formula & symmetry & case & method & result \\
\hline
rhombohedral SbBN$_2$ & R3m, rhombohedral & - & PBE & density of states within about 0.2 eV of the Fermi level 0.228 states/eV per atom; mean Fermi velocity 4.975 10⁵ m/s \\
monoclinic NiCd$_2$ZnSe$_4$ & Pm, monoclinic & - & PBEsol & density of states within about 0.2 eV of the Fermi level 0.436 states/eV per atom; spin polarisation near the Fermi level -60.41 %; largest spin moment on one atom 1.264 μB \\
orthorhombic Pt$_2$NiCuAl$_4$ & Amm2, orthorhombic & - & PBE & density of states within about 0.2 eV of the Fermi level 0.291 states/eV per atom \\
hcp cadmium metal & - & +2.25% [11$\bar{2}$0] uniaxial strain & r²SCAN & density of states within about 0.2 eV of the Fermi level 0.281 states/eV per atom; mean Fermi velocity 11.91 10⁵ m/s; energy relative to the unstrained cell 1.007 meV/atom; uniaxial stress, positive in tension 1.430 GPa \\